First-principles data

Task: estimate the HSE06 result for AuTeI [P2$_1$/c].
Answer: calculated E$_{gap}$ 1.65 eV
Measurements on AuTeI (P21/c) find an optical gap of 0.9 eV (approximate value, spectral reflectance).

Task: estimate the HSE06 result for pyrite-type RhSe2 [Pa-3] (on the r2SCAN structure).
Answer: calculated E$_{gap}$ 0.00 eV
Experimentally, RhSe2 (phase not stated) has an optical gap of 0.6 eV (300 K, direct).

Q: What does G₀W₀@r²SCAN give for 1T-SnS$_2$ (on the r2SCAN+rVV10 structure)?
A: The calculated E$_{gap}$ is 2.64 eV.
Measurements on it find a band gap of 2.2 eV (n-type).

Task: estimate the G₀W₀@r²SCAN result for Tl$_3$TaS$_4$ [I$\bar{4}$3m] (on the r2SCAN+rVV10 structure).
Answer: calculated E$_{gap}$ 3.65 eV
Measurements on it find an optical gap of 2.6 eV (optical transmittance edge).